First-principles data

formula, case, method, remark, area-normalized sliding barrier [meV Å⁻²], maximum lateral force per unit area during interlayer sliding [MPa], monolayer (1L) 2D stiffness C11 [N/m], monolayer (1L) 2D stiffness C12 [N/m]
bilayer of SnSSe (S-Sn-Se from the bottom) on SnSSe (Se-Sn-S from the bottom) sliding from AcB CaB to AcB AbC stacking, "stacking listed bottom to top, anions in uppercase", r2SCAN+rVV10, not checked against measurements, 1.579, 373, 76.1, 18.9